Benchmark for TbCo4B (P6/mmm)

Lattice constant c: calculated: DFT-PBE 6.818 Å | expt.: 6.864 Å (CeCo4B type, 298 K)
Lattice constant a: calculated: DFT-PBE 5.014 Å | expt.: 4.998 Å (CeCo4B type, 298 K); 5.037 Å (CeCo4B type, 298 K); 4.995 Å (CeCo4B type, 298 K)